Computed values

Q: What does r2SCANh give for rhombohedral BaSrNH (R3m, #160)?
A: The theoretical least direct gap is 2.66 eV, the density is 4.58 g/cm³ and the energy above competing phases is 8 meV/atom.

Q: What does HSE give for triclinic RbBiClF6 (P-1, #2)?
A: The theoretical least direct gap is 2.35 eV.

Q: What does r²SCAN give for VOCl2 (Imm2)?
A: The theoretical least direct gap is 1.80 eV.

Q: What does HSE give for AuP (Imma)?
A: The theoretical least direct gap is 1.29 eV.

Q: What does HSE give for monoclinic NbTeI3 (P2/c, #13)?
A: The theoretical least direct gap is 1.27 eV.

Task: estimate the HSE result for monoclinic Zn2Fe3MoO8 (Cm, #8).
Answer: theoretical least direct gap 1.44 eV and density 5.67 g/cm³

Q: What does r²SCAN give for Ba5O2(O2)3 (I4/mmm)?
A: The theoretical least direct gap is 1.71 eV.

Task: estimate the r²SCAN result for monoclinic SrNbF7 (P2_1/m, #11).
Answer: theoretical least direct gap 5.42 eV

Task: estimate the HSE result for trigonal CuInP2Se6 (P31c, #159).
Answer: theoretical least direct gap 1.65 eV

Q: What does HSE give for orthorhombic PbTeS3 (Pnma, #62)?
A: The theoretical least direct gap is 1.06 eV.

Q: What does HSE give for tetragonal BaSrB4C4 (I422, #97)?
A: The theoretical least direct gap is 1.16 eV.

Q: What does HSE give for Li11BiO8 (P-1)?
A: The theoretical least direct gap is 3.40 eV.